crystal & space group & system & functional & remark & result & experimental value \\
\hline
CsLiSe & P4/nmm & - & LDA & doubtful & electron effective mass 0.57 m_e & - \\
K2H6GeO6 & R-3 & - & PBEsol & - & electron effective mass 0.42 m_e & - \\
CaGa3La2 & P4/mmm & -2.4% axial strain in the [001] direction & r2SCAN & - & lowest optical phonon at the zone centre (negative if imaginary) 55.97 cm⁻¹ & - \\
Hf2N3Na & P-3m1 & +1% (0001) biaxial strain & r2SCAN & - & energy relative to the unstrained cell 3.828 meV/atom; mean in-plane stress, positive in tension 4.792 GPa & - \\
CsRbS & R-3m & - & r2SCAN & - & calculated band gap 2.32 eV & - \\
TiPtAuZn & I-4m2 & - & PBEsol+DMFT & - & largest lasting moment of a d shell in the paramagnet 0.221 μB; largest instantaneous moment of a d shell 1.622 μB; mass enhancement of the quasiparticles 1.164 & - \\
CSi2Sn5 & P3m1 & - & r2SCAN & - & lowest optical phonon at the zone centre (negative if imaginary) 34.45 cm⁻¹ & - \\
Ga2S3TeTl2 & P3m1 & at 1.5 GPa & HSE06+D3(BJ) & - & calculated band gap 0.73 eV & - \\
LaGaSe2 & P21 & - & HSE06 & without LO-TO splitting & highest zone-center phonon 230 cm-1 & - \\
Mg3S4Sr & P4/mmm & - & HSE06 & - & calculated band gap 3.20 eV & - \\
zirconium monogermanide (ZrGe) & Cmcm & +1.5% (001) biaxial strain & HSE12 & - & calculated band gap 0.00 eV & unstrained ZrGe (Pnma): band gap = 0 eV (metallic, no gap) \\
BaBr6LaNa & P3 & - & PBEsol & without LO-TO splitting & highest zone-center phonon 142 cm-1 & - \\
CdGa4O8Zn & C2/m & - & PBEsol & doubtful & static dielectric constant 13.3 & - \\
Co6GaSn4Zn & P6/mmm & lattice fixed to that of Co6ZnGaGe4 & r2SCAN & - & magnetic moment 0.25 μB/atom & - \\
ReAg8 & I4/mmm & - & r2SCAN & - & formation energy 0.40 eV/atom & - \\
C15 Be2Cu & - & - & PBEsol & - & calculated band gap 0.00 eV & - \\